α-cristobalite SiO2(101) with 4.9 single silanols per nm², reaction O-AlEt2* + H → O-AlEt* + C2H6 (ligand's removal by a hydrogen atom; following O-H* + AlEt3 → O-AlEt2* + C2H6; the grafted Al is bonded to one O and one OH of the surface), 1.63 nm² cell by HSE06-D3(BJ)//r2SCAN+rVV10 → vacuum-referenced LUMO level of the slab after the step and desorption of any gaseous product -1.97 eV